First-principles data

## Na3LiAt4 (Cmmm)
r2SCAN+rVV10 results
enthalpy of formation: -1.23 eV/atom

## Mg2TeSe (R-3m)
r²SCAN results
closest Mg–Se contact distance: 2.80 Å
closest Mg–Te contact distance: 2.92 Å

## TiSn2V3(PO4)6 (P1)
r2SCAN+U results
mean Bader basin volume V_Bader of Ti: 6.8 Å^3
mean Bader basin volume V_Bader of Sn: 24.7 Å^3
mean Bader basin volume V_Bader of V: 7.6 Å^3
mean Bader basin volume V_Bader of P: 2.8 Å^3
mean Bader basin volume V_Bader of O: 15.5 Å^3

## BaSr2Au4 (Immm)
r²SCAN results
K_0: 46 GPa

## Y2CdCl8 (C2/m)
r2SCAN+rVV10 results
closest Cd–Cl contact distance: 2.59 Å
closest Y–Cl contact distance: 2.63 Å

## V2Te2O9 (P21/c)
r²SCAN results
energy above the convex hull: 0.0 meV per atom
crystal binding energy relative to isolated atoms: 4.86 eV/atom
calculated density: 4.76 g cm⁻³
formation energy per atom including spin-orbit coupling: -1.816 eV/atom

## K2(H3PO4)(SeO4) (Pc)
r2SCAN shifted to the HSE06 gap results
n at 589 nm along the indicatrix axis 18° from the crystallographic c axis: 1.54
refractive index at 589 nm in a direction 56° from the a axis: 1.56
index of refraction along b at a wavelength of 589 nm: 1.58

## V3SiN (Cmcm)
r²SCAN results
N(E_F): 0.54 per eV per atom

## Na2C2 (I41/acd)
r2SCAN+SOC results
spin splitting ΔE_VB: 0.00 meV
VB spin-splitting coefficient α: 0.00 eV Å
spin-orbit-induced spin splitting in the conduction band: 0.00 meV
SOC-induced spin-splitting parameter α (conduction band): 0.00 eV Å

## Rh4Pt2In2B (I4/mmm)
r²SCAN results
closest Rh–B contact distance: 2.07 Å
closest Pt–B contact distance: 2.08 Å
closest Rh–In contact distance: 2.85 Å

## Ba5Zn (C2/m)
r²SCAN results
barium 5d density of states at the Fermi energy per eV per barium atom: 0.95
zinc 3d density of states at the Fermi energy per eV per zinc atom: 0.007

## La7Co2Bi3 (Cmmm)
r2SCAN+rVV10 results
DOS(E_F) (with SOC): 0.63 per eV per atom

## Ba8In6O17 (C2/m)
r²SCAN results
bandgap pressure coefficient α_P: -40.8 meV/GPa
calculated volume deformation potential of the band gap a_V: 3.38 eV
calculated direct band gap deformation potential ∂E_g,dir/∂ln V: 3.38 eV
incompressibility K: 82.8 GPa

## Sr2MnGaTe5 (Cmc21)
r2SCAN+rVV10 results
G: 14.8 GPa
Young's modulus E: 37.8 GPa
ν: 0.27
calculated density: 5.43 g cm⁻³
incompressibility K: 27.3 GPa
A^U: 0.61

## Hf3Fe2Ru (P4/mmm)
r²SCAN results
net spin moment: 0.00 μ_B/atom

## Sc3RuIn3Si2 (P-62m)
r²SCAN results
N(E_F): 0.31 per eV per atom